DFT results

hybrid DFT (HSE06) predicts that Co2B in I4/mcm (remark: without LO-TO splitting) has a highest optical phonon frequency at Γ of 685 cm^-1.

PBE0 predicts that YCrF6 in R-3 has a largest local spin magnetic moment μ_spin of 2.577 Bohr magnetons.